Calculated properties

Mo2KO2Cl7(110) slab (space group #15), terminated by O (out of OCl), with Cl (out of OCl) and Mo beneath; r2SCAN+U+rVV10; site-projected magnetic moment of the outermost Mo atoms: 0.40 μB
monoclinic Cu2SiS3, vacant sulfur site (Vac_S), Wyckoff position 4a at (0.37, 0.42, 0.12), chemical potentials most favourable to the defect; r2SCAN with HSE06 band edges (remark: further charges may be stable); defect formation energy E^f for a mid-gap Fermi level: 1.43 eV
B-type dysprosium oxide(010) slab, Dy2O3-terminated, with Dy2O3 beneath; r2SCAN meta-GGA (remark: 4f levels left out); occupied surface-state energy relative to the VBM: 0.27 eV; unoccupied surface-state position below the conduction band edge: 0.90 eV; isotropic part of the surface stress tensor (positive for tension): 0.3 N/m
niobium arsenide (space group #109), single barium impurity atom; r2SCAN meta-GGA (remark: it replaces Nb; with a chemical potential of -1.35 eV for the replaced atom); heat of solution with respect to the pure elemental solute: 3.29 eV
Ba7B4S13(110) slab (space group #15), terminated by a half-occupied layer of Ba2S2, with S beneath, from the bulk band edges; r2SCAN+rVV10; ionization potential: 5.8 eV
Al7ScN8(001) slab (space group #8), Al2N-terminated, with N beneath, from the bulk band edges; HSE06 hybrid DFT; CBM depth below vacuum: 1.6 eV
strontium zinc tungstate(101) slab (space group #87), terminated by a half-occupied layer of Zn, with O beneath; r2SCAN meta-GGA; occupied surface-state energy relative to the VBM: 0.13 eV; isotropic part of the surface stress tensor (positive for tension): -1.2 N/m
Fe2Se3S(110) slab (space group #6), SeS-terminated, with 2 Fe beneath, from the bulk band edges; r2SCAN meta-GGA; ionization potential: 5.0 eV
columbite-type magnesium niobate, fluorine substitutional on oxygen (F_O), 8d site (0.08, 0.12, 0.59); r2SCAN with HSE06 band edges; free-to-bound emission linewidth at room temperature (hole capture in charge state 0): 0.66 eV
GaPtSrBa (space group #160); r2SCAN+rVV10; dNN(Pt–Ga): 2.56 angstrom; dNN(Sr–Ga): 3.23 angstrom; dNN(Ba–Pt): 3.35 angstrom
W4TiB6(010) slab (space group #65), B-terminated, with W, W, B and B beneath; r2SCAN meta-GGA; work function: 4.5 eV
Na2LuMoO8P (space group #73), vacant lutetium site (Vac_Lu); r2SCAN with HSE06 band edges (remark: further charges may be stable); trap level Et − Ev (2+/1+): 1.04 eV; trap depth Ec − Et (2+/1+): 4.68 eV; trap level Et − Ev (2-/3-): 3.03 eV; trap depth Ec − Et (2-/3-): 2.68 eV
Sr3Ge2As4(100) slab (space group #14), terminated by Sr (out of SrGe), with a half-occupied layer of As, Ge, 2 Sr, Ge (out of SrGe) and As beneath, from the bulk band edges; HSE06 hybrid DFT; ionization potential: 2.1 eV
MoCr3La2Sr2O12(001) slab (space group #12), terminated by a half-occupied layer of Cr, with O beneath; r2SCAN+U; change in distance of the outermost Cr atoms from the slab midplane on relaxation: -0.42 angstrom
Be3ZnO4 (space group #121), neutral vacant zinc site (Vac_Zn), Zn-rich conditions; r2SCAN meta-GGA; ΔEf without atomic relaxation: 6.30 eV; total magnetic moment change ΔM: 2 μB
Au4Sr2Ge3Si(001) slab (space group #115), terminated by a half-occupied layer of Au, with Ge beneath; r2SCAN meta-GGA; isotropic part of the surface stress tensor (positive for tension): 0.0 N/m